[r2SCAN] fcc silver (001), 4.0 Å film (remark: doubtful: it includes the strain energy of another functional's geometry): surface energy = 1.01 J m⁻²; vs expt.: Ag (Fm-3m): mean surface energy 1.12 J/m² (polycrystal)
[optB86b-vdW] Ru2Al3 (I4/mmm), (001) surface, 14.3 Å film (remark: doubtful: it includes the strain energy of another functional's geometry): surface energy = 1.51 J m⁻²